Simulation summary

slab model of the orthorhombic Pca21 HfO₂ (001) surface (free-standing, 6 cation layers), polar direction [001], HF taken up on top and bottom (2 each per 26 Å² cell), faces identified by the polarization of the freshly cut slab; HSE06 on r2SCAN+rVV10 geometries (remark: not checked against measurements; the film left that phase as it relaxed, and what it became depends on the search; sensitive to the arrangement of H); E_vac at the face with positive polarisation charge referenced to E_vac at the face with negative polarisation charge 0.00 eV
slab model of the orthorhombic Pca21 Hf₀.₅Zr₀.₅O₂ (011) surface (free-standing, 8 cation layers), polar axis along c, alternating Hf and Zr planes, 4 H₂O adsorbed on each surface and 1 H⁺ transferred from the positive to the negative surface per 37 Å² cell; PBEsol on r2SCAN+rVV10 geometries (remark: not checked against measurements; some molecules are loosely bound and turn easily; sensitive to the arrangement of H); E_vac at the face with positive polarisation charge referenced to E_vac at the face with negative polarisation charge 0.13 eV
slab model of the orthorhombic Pca21 ZrO₂ (001) surface (free-standing, 6 cation layers), polar c axis, 1×2 supercell, 3 F⁻ adsorbed on the positive surface and as many O replaced by F on the negative surface per 53 Å² cell; r2SCAN on r2SCAN+rVV10 geometries (remark: not checked against measurements; it may have no barrier to the lower form; only metastable); E_vac at the face with positive polarisation charge referenced to E_vac at the face with negative polarisation charge -0.31 eV